Computed values

Calculations on Sr2Au3In4Bi (P-4m2) with r2SCAN yield an interband ε_2 at 3 eV of 12 and an interband ε_2 at 5 eV of 4.8.
Calculations on antimony-121 Mössbauer spectra of InSbS4 (Imma) with r2SCAN yield a Sb IS vs. InSb of 2.76 mm/s, a quadrupole coupling eQV_zz at the Sb site of 3.63 mm/s, an antimony electric field gradient (V_zz) of -8.29 ×10²¹ V/m² and an EFG asymmetry (Sb) of 0.08.